Ta2MnFe3 (space group P63/mmc); r²SCAN; formation energy -0.1 eV/atom
Ag7Cd4InGe4S16 (space group P1); r²SCANh; formation energy -0.5 eV/atom
W2Al (space group I4/mcm), nonmagnetic calculation; r²SCAN; formation energy 0.2 eV/atom
Rb2AgNbSe4 (space group Fddd); r²SCAN+rVV10; formation energy -1.1 eV/atom
MnPd3O6 (space group Cmmm); r²SCAN+U; formation energy -1.0 eV/atom
Pr12Ni6Sb (space group Im-3); r²SCAN+rVV10; formation energy -0.3 eV/atom
Tl2B2Se7 (space group C2/c); r²SCAN; formation energy -0.3 eV/atom
Y2NiGa (space group P21/m); r²SCAN+rVV10; formation energy -0.5 eV/atom
Ca7MgF16 (space group F-43m), no spin; PBE0; formation energy -4.0 eV/atom
ErPdP (space group Pnma); r²SCAN; formation energy -1.4 eV/atom
UNiOs2 (space group P4/mmm); r²SCAN; formation energy -0.2 eV/atom
Co2Pd4As3 (space group Amm2); r²SCAN; formation energy -0.3 eV/atom